DFT results

With r²SCAN+rVV10, we obtain for the etch step (*Si)2GeF2 + HF(g) + H2O(g) → (*Si)GeF3 + *SiH + H2O(g) (HF breaking the Ge-Si back bond, with H2O as the proton's relay; once the site has reacted with 1 HF) on Si0.5Ge0.5(100)(2×1) with one H per dimer atom (initial bond lengths at one Ge site: Ge–F 1.74 and 1.76 Å, Ge–Si 2.39 and 2.39 Å, cell area 1.22 nm²) (remark: one random arrangement of the alloy) a zero-point correction to the activation barrier (from the adsorbed state) of -0.14 eV, a zero-point correction to the transition-state energy (relative to the separated reactants) of 0.05 eV, a zero-point correction to the co-adsorption energy of both molecules before reaction of 0.18 eV and a zero-point correction to the reaction energy (from the separated reactants to the separated products) of 0.02 eV. With r²SCAN+rVV10, we obtain for the etch step (*F)3(*O)2(*OH)HfF → the surface without it + HfF4(g) (HfF4 leaving; once the site has reacted with 4 HF) on pristine monoclinic HfO2(001) (in-plane supercell area: 1.06 nm2) (remark: it's only for a move to another site; the saddle may be that of another motion; the surface is metastable, as it has a lower form) a zero-point correction to the activation barrier of -0.04 eV. Calculations on the reaction O-Hf(NEtMe)3* + MeNH2 → O-Hf(NHMe)(NEtMe)2* + HNEtMe (co-reactant's ligand exchange; following O-H* + Hf(NEtMe)4 → O-Hf(NEtMe)3* + HNEtMe; the grafted Hf is bonded to one O and one OH of the surface) on silanol-terminated SiO2(101) in the α-cristobalite structure, α_OH = 4.9 OH/nm² (single silanols only) (1.63 nm² simulation cell) with r²SCAN+rVV10 yield a zero-point correction to the activation barrier (from the adsorbed state) of -0.16 eV, a zero-point correction to the transition-state energy (relative to the separated reactants) of -0.11 eV and a zero-point correction to the adsorption energy before reaction of 0.04 eV. With r²SCAN+rVV10, we obtain for the etch step Br2(g) → Br (on a further H) + Br (on a further Si), with the surface's Si-Si and Si-H parted, which frees HBr (the first reaction of Br2 near the Si-Si back bond of (*Si)2SiBr2; once the site has reacted with 1 HBr) on Si(111), with one H on each top Si atom (1.15 nm² cell) a zero-point correction to the activation barrier (from the adsorbed state) of 0.00 eV, a zero-point correction to the transition-state energy (relative to the separated reactants) of 0.01 eV, a zero-point correction to the adsorption energy before reaction of 0.01 eV and a zero-point correction to the reaction energy (from the separated reactants to the product) of -0.05 eV. With r²SCAN+rVV10, we obtain for the reaction Si-H* + Si2Cl6 → Si-Si(SiCl3)Cl2* + HCl (ligand exchange on a hydrogen-ended surface; SiCl3 = trichlorosilyl) on 4H-SiC(0001), with one H on each top Si atom (0.98 nm² cell) (remark: on the hexagonally stacked one of this polytype's two terraces) a zero-point correction to the activation barrier (from the adsorbed state) of -0.14 eV, a zero-point correction to the transition-state energy (relative to the separated reactants) of -0.13 eV, a zero-point correction to the adsorption energy before reaction of 0.01 eV and a zero-point correction to the reaction energy (from the separated reactants to the separated products) of -0.08 eV. Calculations on the etch step (*Ge)3GeF + HCl(g) → (*Ge)2GeClF + *GeH (HCl breaking the Ge-Ge back bond) on hydrogen-terminated germanium (111) with one Ge-H bond per top-layer atom (lateral cell size: 1.25 nm²) with r²SCAN+rVV10 yield a zero-point correction to the activation barrier (from the adsorbed state) of -0.11 eV, a zero-point correction to the transition-state energy (relative to the separated reactants) of -0.06 eV, a zero-point correction to the adsorption energy before reaction of 0.05 eV and a zero-point correction to the reaction energy (from the separated reactants to the product) of 0.05 eV. Calculations on the etch step *NbF4 + *F → NbF5(g) (the Nb is an adatom, and takes F from the terrace) on Nb(110) at a terrace loading of 7.3 F/nm² (in-plane supercell area: 1.23 nm2) with r²SCAN+rVV10 yield a zero-point correction to the activation barrier of -0.03 eV and a zero-point correction to the reaction energy (to the separated products) of -0.01 eV. With r²SCAN+rVV10, we obtain for the ligand transfer F* + Si(CH3)3(NMe2) → NMe2* + SiF(CH3)3, which hands NMe2 to a top Zn atom (originally bonded to 4 F and 1 O) on fluorinated wurtzite ZnO (10-10) surface with an F coverage of 11.9 nm⁻² (in-plane supercell area: 1.34 nm2) (remark: the surface is metastable, as it has a lower form) a zero-point correction to the activation barrier (from the adsorbed state) of -0.02 eV, a zero-point correction to the transition-state energy (relative to the separated reactants) of -0.02 eV, a zero-point correction to the adsorption energy before reaction of 0 eV and a zero-point correction to the reaction energy (from the separated reactants to the separated products) of 0.00 eV.